Q: What does SCAN+rVV10 give for MnPtSe3S (space group Pm) (remark: doubtful: the cell isn't fully relaxed)?
A: The maximum site-projected spin moment is 3.312 Bohr magnetons and the ΔH_mix relative to MnPtSe₄ (P2/m) and MnPtS₄ (P2/m) is 6.436 meV/atom.

Q: What does PBEsol give for RbScFeCl6 (space group P312)?
A: The maximum site-projected spin moment is 3.386 Bohr magnetons.

Task: estimate the DSH result for a neutral hydrogen-site vacancy (site 1 of 4) in ZnN₂H₄Te (space group P2₁) (32-atom cell) (remark: doubtful: the result may have an error that comes from the set-up or the analysis).
Answer: maximum site-projected spin moment 0.247 Bohr magnetons

Task: estimate the HSE06 result for a 2D sheet of Pd₂FeO₆.
Answer: maximum site-projected spin moment 2.165 Bohr magnetons

Q: What does HSE06 give for the (10-11) surface of PbMn2Cl6 (space group P-31m) (12.4 Å film)?
A: The maximum site-projected spin moment is 4.602 Bohr magnetons.

Q: What does r²SCAN give for the (11-20) face of VYN₂ (space group P6₃/mmc) (7.7 Å film) (remark: doubtful)?
A: The maximum site-projected spin moment is 1.134 Bohr magnetons.

Task: estimate the TASK result for ilmenite NiTiO3 (space group R-3) (remark: not the ground state).
Answer: maximum site-projected spin moment 1.687 Bohr magnetons
When it is measured, the ordered moment is 2.2 μB (trigonal, for Ni, 4.2 K).

Task: estimate the TM result for SrCaMnSe3 (space group Cmcm) (remark: not the ground state).
Answer: maximum site-projected spin moment 4.190 Bohr magnetons